- orthorhombic CuAl2 (010) surface (Cmmm), 17.4 Å film: revPBE+D3(BJ) work function 4.35 eV
- rhombohedral ordered Hf0.5Zr0.5N (10-10) surface (R-3m), 3.7 Å film: r2SCAN meta-GGA work function 3.58 eV
- trigonal In2GaSeS3 (P3m1), two-dimensional (2D) nanosheet, 1 layer: r2SCAN+D3(BJ) (remark: doubtful) work function 3.78 eV
- Te-I (10-11) surface, 5.3 Å film: HSE06+D3(BJ) work function 4.80 eV [expt.: Te (A8, P3121): work function 4.73 eV (thermionic)]
- orthorhombic PtNiSi2 (010) surface (Pmc21), 5.9 Å film: DFT (PBE) work function 4.74 eV
- cubic Li2PtSb (110) surface (F-43m), 9.0 Å film: DFT (PBEsol) work function 4.06 eV
- hexagonal NiFe (11-20) surface (P-6m2), 6.3 Å film: DFT (PBE) work function 4.25 eV
- cubic MoRuSi (110) surface (F-43m), 10.2 Å film: DFT-LDA work function 4.70 eV
- WC-type ZrS (11-20) surface (P-6m2), 3.5 Å film: PW91 work function 4.08 eV
- rhombohedral PtTe (11-20) surface (R-3m), 6.0 Å film: DFT (PBEsol) work function 4.64 eV
- Re3Co (P63/mmc), (10-10) surface, 9.2 Å film: DFT (PBE) work function 4.68 eV
- MoReS4 (Cm), sheet, 2 layers: DFT-LDA work function 4.68 eV
- trigonal VMoN2 (10-10) surface (P-3m1), 9.6 Å film: r2SCAN meta-GGA work function 4.31 eV
- In2BAlN4 (I-4), (100) surface, 6.8 Å film: DFT (PBEsol) (remark: doubtful) work function 4.99 eV
- MgCd, (110) film, about 8 Å thick, with Ca for the outermost Cd: DFT (PBE) work function 2.50 eV
- monoclinic ordered TiSi0.5Ge0.5 (010) surface (C2/m), 5.4 Å film: DFT (PBEsol) work function 4.12 eV
- monoclinic TaSnSe4 (P2/m), two-dimensional (2D) nanosheet, 2 layers: r2SCAN+rVV10 work function 5.43 eV
- PdNiSi2 (P21/m), (001) surface, 11.7 Å film: DFT (PBEsol) work function 4.61 eV
- ordered Sn0.5Ge0.5STe0.5Se0.5, two-dimensional (2D) nanosheet: DFT (PBE) work function 5.21 eV
- TiN (001) surface, 16.8 Å film: DFT (PBE) work function 2.90 eV [expt.: TiN (Fm-3m): work function 4.7 eV]
- monoclinic TiGeSi (010) surface (C2/c), 12.5 Å film: DFT-LDA work function 4.79 eV
- orthorhombic TiTa (100) surface (Cmmm), 8.1 Å film: DFT (PBEsol) work function 3.60 eV
- rhombohedral ordered AlP0.5Sb0.5 (11-20) surface (R3m), 6.2 Å film: SCAN work function 5.26 eV
- hcp Co (P63/mmc), (0001) surface, 4.0 Å film: DFT (PBEsol) work function 5.15 eV [expt.: work function 5.2 eV (single crystal, (0001) face, angle-resolved photoemission)]
- InTe, I substituting for Te in a sheet, 12.5% I: HSE03 (remark: doubtful) work function 3.94 eV
- B2 LiAg (110) surface, 8.8 Å film: PBE+D3 work function 3.46 eV
- orthorhombic SrGa2In2 (010) surface (Imm2), 7.3 Å film: DFT (PBE) work function 3.79 eV
- tetragonal NbP (110) surface (I41md), 5.9 Å film: DFT (PBEsol) work function 3.87 eV
- monoclinic CoNiSi2 (001) surface (P21), 8.8 Å film: DFT (PBEsol) work function 4.76 eV
- Fe, (111) surface slab, about 8 Å thick, with Co for the outermost Fe: DFT (PBEsol) work function 5.33 eV
- Rh, (11-20) surface slab, about 8 Å thick: RPBE+SOC work function 4.35 eV
- orthorhombic TiMoCo2Si2 (010) surface (Pmc21), 13.8 Å film: DFT (PBEsol) work function 4.04 eV